Simulation summary

transition-state theory on r²SCAN+rVV10 (no better than guessing on published processes) run on clean TiN(100) slab versus an a-Si₃N₄ slab with mixed termination (4.3 NH₂ + 4.3 NH per nm²), initial uptake of (2,4-dimethylpentadienyl)(ethylcyclopentadienyl)ruthenium after the inhibitor ethanol (100 Pa; a full layer wherever it stays), P_prec = 10 Pa (remark: this method missed its lab check on sticking probabilities; first steps on ideal surfaces, not a film's selectivity; one patch of a glass that a learned potential made; the limits are for a further step that takes 1 s or no time; the slab has a lower form; this approach missed its lab check on selectivity; uptake on Si3N4 is rough; uptake on TiN(100) is rough) finished: lower limit of log10 of the uptake rate on TiN(100) over that on Si3N4 (150 °C) = -64.5, upper limit of log10 of the uptake rate on TiN(100) over that on Si3N4 (150 °C) = -56.8